Crystal; System; Functional; Remark; Strongest-binding-site segregation energy, relative to the most stable site in bulk Cu (negative if bound) [eV]
Ta at the Σ13 (320)[001] symmetric tilt grain boundary in fcc Cu; 1.45 solute atoms per nm²; DFT (PBEsol); the same calculation in r2SCAN missed its lab check; -0.81